First-principles data

| Formula | Space group | Theory | Formation energy [eV per atom] |
|---|---|---|---|
| KNa2CuO2 | I4mm, tetragonal | r²SCAN | -1.2 |
| NaSr3BiO6 | R-3c | r²SCAN | -2.3 |
| KCdF3 | R-3c | vdW-DF3-opt2 | -2.6 |
| Li3MgPd2Ge2 | P-4m2, tetragonal | r²SCAN | -0.5 |
| Ni2Po2Br | R-3m, rhombohedral | r²SCAN | -0.1 |
| Ge2As2Se3S2 | P-3m1 | vdW-DF-cx | -0.2 |
| AcI3 | Cmcm | r²SCAN+rVV10 | -1.8 |
| Zr3C | P63/mmc, hexagonal | r²SCAN | -0.5 |
| Sn2SeBr2 | P-3m1, trigonal | r²SCAN+rVV10 | -0.6 |
| Ba3O2Te | I4/mmm, tetragonal | r²SCAN | -2.6 |
| Hg2SnCl6 | C2/m, monoclinic | r²SCAN+rVV10 | -1.0 |
| Ba2AsCl | P63/mmc, hexagonal | r²SCAN+rVV10 | -2.0 |